Simulation summary

r2SCAN meta-GGA gives HfTe3Se (#40) a lattice parameter a of 7.249 Å, a lattice parameter b of 9.398 Å, a c of 8.968 Å, a crystallographic density Dx of 6.961 g/cm^3 and an average nearest-neighbor distance ⟨dNN⟩ of 2.803 Å.

HSE06 hybrid DFT gives BaCa2GaO4F (#140) (biaxial ε∥ = -3%, (001) plane) a calculated Eg (direct) of 6.267 eV, an energy relative to the unstrained structure of 18.43 meV atom⁻¹ and a half-trace of the in-plane stress tensor (compression negative) of -7.330 GPa.